Computed values

formula & case & theory & remark & computed energy band gap (counting any defect levels) [eV] \\
\hline
Ti-doped t-ZrO2 (P42/nmc, 6.25% Ti on cation sites) & epitaxial constraint: polar phase (111), biaxial strain +1%, orientation of lowest energy for this phase, 1 SQS, Zr30Ti2O64 & LDA & not checked against measurements & 3.36 \\
HfO2:Al (Pca2₁, 6.25% cation-site substitution, 1.56% of O sites vacant for charge balance) & epitaxial constraint: polar phase (111), biaxial strain +1%, orientation of lowest energy for this phase, 1 SQS, Hf30Al2O63 & HSE06 on r2SCAN+rVV10 geometries & not checked against measurements & 5.33 \\